DFT results

## amorphous SiO2 with 4.1 OH per nm², band of the antisymmetric C-H stretch of CH3 bonded to C (2 modes per cell) at the reacting site after the step O-H* + (O)2Hf(NEtMe)2* → (O)3Hf(NEtMe)* + HNEtMe (earlier: Hf(NEtMe)4 binds at O-H and loses NEtMe as HNEtMe, then the grafted group loses NEtMe as HNEtMe to another O-H), 1.5 nm² cell
rev-vdW-DF2 results
remark: such values missed their lab check in r2SCAN+rVV10; one small patch, and a learned potential made the glass; the product may have lower forms
mean harmonic wavenumber weighted by IR intensity: 3017 cm^-1